| crystal | system | functional | remark | thermochemical onset at 0 K [eV] |
|---|---|---|---|---|
| dissociative ionization of gas-phase ZrHCl$_3$ by electron impact to give ZrHCl$_2$⁺ + Cl + 2e⁻ | - | B2GP-PLYP-D3(BJ)//ωB97X-D3(BJ) | not checked against measurements | 12.75 |
| reaction IrO(OH)(g) + e⁻ → IrO⁺(g) + OH(g) + 2e⁻ | - | CCSD(T)//ωB97X-D3(BJ) | not checked against measurements; some of this molecule's thresholds have a large triples correction | 14.05 |
| gas-phase dissociative electron attachment e⁻ + hmds → (CH3)3SiN + SiMe3⁻ | parent molecule: bis(trimethylsilyl)aminyl radical | PBE0-D3(BJ)//ωB97X-D3(BJ) | not checked against measurements | 3.54 |
| the gas-phase dissociative electron attachment e⁻ + AlCl2(OH2) → AlCl(OH2)⁻ (as loosely held pieces) + Cl | - | PBE0-D3(BJ)//ωB97X-D3(BJ) | not checked against measurements | 3.23 |
| gas-phase dissociative electron attachment e⁻ + GeMe2Br → GeMeBr + CH3⁻ | - | B2GP-PLYP-D3(BJ)//ωB97X-D3(BJ) | not checked against measurements | 1.75 |
| gas-phase dissociative electron attachment e⁻ + Cu(OMe)2 → Cu(OMe) + OCH3⁻ | - | r2SCAN-D4//ωB97X-D3(BJ) | not checked against measurements; the double hybrid and the other functionals disagree | 1.63 |
| the gas-phase dissociative electron attachment e⁻ + AlF2Br → AlFBr⁻ + F | - | ωB97M-V//ωB97X-D3(BJ) | not checked against measurements | 4.21 |
| gas-phase ion-pair formation e⁻ + AlMe3 → AlMe2⁺ + CH3⁻ + e⁻ | - | B2GP-PLYP-D3(BJ)//ωB97X-D3(BJ) | not checked against measurements | 9.60 |